When trigonal Mg$_{4}$V$_{2}$O$_{9}$ in P$\bar{3}$c1 is calculated with r²SCAN, the average electron effective mass is 5.40 m₀. When cubic Na$_{6}$MgF$_{8}$ in Fm$\bar{3}$m is calculated with r²SCAN, the average electron effective mass is 0.60 m₀. We ran r²SCAN on orthorhombic KO$_{4}$H$_{4}$F in Pbca and found that its average electron effective mass is 3.20 m₀. We ran r²SCAN+U on orthorhombic MnCmGe$_{2}$O$_{7}$ in Cmme and found that its average electron effective mass is 7.40 m₀. We ran r²SCAN on MnPaSe3 in Cmcm and found that its average electron effective mass is 9.90 m₀. We ran r²SCAN on monoclinic KBe$_{2}$InF$_{8}$ in C2/m and found that its average electron effective mass is 0.96 m₀. When triclinic (HCl)(Cl$_{2}$) in P$\bar{1}$ is calculated with r²SCAN+rVV10, the average electron effective mass is 0.86 m₀. We ran r²SCAN on cubic Mg$_{2}$Hg$_{2}$SF$_{6}$ in Fd$\bar{3}$m and found that its average electron effective mass is 0.47 m₀. When hexagonal RaLuSi$_{4}$N$_{7}$ in P6$_{3}$mc is calculated with r²SCAN, the average electron effective mass is 0.46 m₀. We ran r²SCAN+rVV10 on monoclinic C$_{10}$H$_{14}$Cl$_{4}$CoN$_{4}$ in C2/c and found that its average electron effective mass is 25.00 m₀. When orthorhombic Tl$_{2}$SnI$_{4}$ in Cmmm is calculated with r²SCAN+rVV10, the average electron effective mass is 0.49 m₀. We ran r²SCAN+U on Ga2CrMoO6 in C2/c and found that its average electron effective mass is 7.80 m₀.